Calculated properties

rhombohedral Al2CTe (11-20) surface in R3m, #160, 9.1 Å thick by WC → valence band maximum below the vacuum level 4.3 eV